Within PBEsol+D3(BJ), the barium aluminum indium oxide Ba2Al3InO8 (P3, No. 143) (remark: doubtful) is found to have a harmonic average of the effective mass of holes over crystal directions of 2.540 m_e.
Ti3TeO5 (P31m, No. 157) was studied in SCAN+rVV10, where its harmonic average of the effective mass of holes over crystal directions equals 2.089 m_e.